According to SevenNet-0 (machine-learned potential), trigonal BaMgAg₂As₂O₈ in P-3, No. 147 has a bulk modulus K of 72 GPa.

According to PET-OMat-S (machine-learned potential), tetragonal Cs₂Lu₂Bi₂S in I4/mmm, No. 139 has a bulk modulus K of 24 GPa.

According to DFT-PBEsol, monoclinic HfMnAu₆ in C2/m, No. 12 has a bulk modulus K of 166 GPa.

According to PET-OMat-S (machine-learned potential), tetragonal LuPt₂Ni in P4/mmm, No. 123 has a bulk modulus K of 165 GPa.

According to SevenNet-l3i5 (machine-learned potential), monoclinic NiTi₂Ge₂ in C2/m, No. 12 has a bulk modulus K of 132 GPa.

At the DFT-HSE06 level, monoclinic La₄NbAs₂Te in P2/m, No. 10 (fixed La₄SbAs₂Te cell) (remark: doubtful: the run may have ended in a false, metastable or unconverged electronic or spin state) shows a bulk modulus K of 50 GPa.

At the DFT-HSE06 level, orthorhombic CaYPt₂Ga in Imm2, No. 44 shows a bulk modulus K of 98 GPa.

According to DFT-PBEsol, rock salt silver(I) chloride has a bulk modulus K of 57 GPa. When it is measured, the bulk modulus is 43.9 GPa.